r2SCAN-D4//ωB97X-D3(BJ) predicts that the gas-phase dissociative ionization e⁻ + Fe(C6H6)(C4H6) → Fe(C4H6)⁺ + C6H6 + 2 e⁻ (ligand: butadiene) (remark: not checked against measurements; the double hybrid and the other functionals disagree) has a thermochemical reaction threshold ΔE(0 K) of 8.96 eV.
ωB97M-V//ωB97X-D3(BJ) predicts that the gas-phase dissociative electron attachment e⁻ + S(OH)(OtBu) → S(OH)⁻ + OtBu (remark: not checked against measurements) has a thermochemical reaction threshold ΔE(0 K) of 1.25 eV.
ωB97M-V//ωB97X-D3(BJ) gives the gas-phase dissociative ionization e⁻ + MoO2(NH2)(iPr-amd) → MoO2(NH2)⁺ + iPr-amd + 2 e⁻ (iPr-amd: N,N'-diisopropylacetamidinato) (remark: not checked against measurements) a thermochemical reaction threshold ΔE(0 K) of 12.35 eV.
ωB97M-V//ωB97X-D3(BJ) predicts that the gas-phase dissociative ionization e⁻ + YCl3(thf) → YCl3 + THF⁺ + 2 e⁻ (thf: tetrahydrofuran) (remark: not checked against measurements) has a thermochemical reaction threshold ΔE(0 K) of 10.82 eV.
ωB97M-V//ωB97X-D3(BJ) predicts that the gas-phase dissociative ionization e⁻ + VH(vinyl)3 → V(vinyl)3 + H⁺ + 2 e⁻ (remark: not checked against measurements; unsure, as CCSD(T) disagrees) has a thermochemical reaction threshold ΔE(0 K) of 15.30 eV.
CCSD(T)//ωB97X-D3(BJ) predicts that the gas-phase dissociative ionization e⁻ + AlMe2(CH2tBu) → AlMe2 + CH2tBu⁺ (rearranged) + 2 e⁻ (remark: not checked against measurements) has a thermochemical reaction threshold ΔE(0 K) of 10.02 eV.
PBE0-D3(BJ)//ωB97X-D3(BJ) predicts that the gas-phase dissociative ionization e⁻ + LaCl2(OSiMe3) → LaCl2⁺ + OSiMe3 + 2 e⁻ (remark: not checked against measurements) has a thermochemical reaction threshold ΔE(0 K) of 11.50 eV.
PBE0-D3(BJ)//ωB97X-D3(BJ) gives the gas-phase dissociative electron attachment e⁻ + Co(vtms)(CO)2(NO) → Co(CO)2(NO)⁻ + SiMe3(vinyl) (vtms: vinyltrimethylsilane) (remark: not checked against measurements) a thermochemical reaction threshold ΔE(0 K) of -0.61 eV.
ωB97M-V//ωB97X-D3(BJ) gives the gas-phase dissociative ionization e⁻ + V(SMe)4 → V(SMe)3⁺ (rearranged) + SMe + 2 e⁻ (remark: not checked against measurements) a thermochemical reaction threshold ΔE(0 K) of 9.79 eV.
r2SCAN-D4//ωB97X-D3(BJ) predicts that the gas-phase dissociative ionization e⁻ + Si(NMe2)2(OEt) → Si(NMe2)(OEt) + NMe2⁺ (rearranged) + 2 e⁻ (remark: not checked against measurements) has a thermochemical reaction threshold ΔE(0 K) of 7.89 eV.
ωB97M-V//ωB97X-D3(BJ) gives the gas-phase ion-pair formation e⁻ + AsMe2(tBu) → AsMe2⁻ + tBu⁺ + e⁻ (remark: not checked against measurements) a thermochemical reaction threshold ΔE(0 K) of 8.41 eV.
ωB97M-V//ωB97X-D3(BJ) gives the gas-phase dissociative ionization e⁻ + ZrCl3(hfac) → ZrCl2(hfac) + Cl⁺ + 2 e⁻ (hfac: hexafluoroacetylacetonato) (remark: not checked against measurements) a thermochemical reaction threshold ΔE(0 K) of 16.69 eV.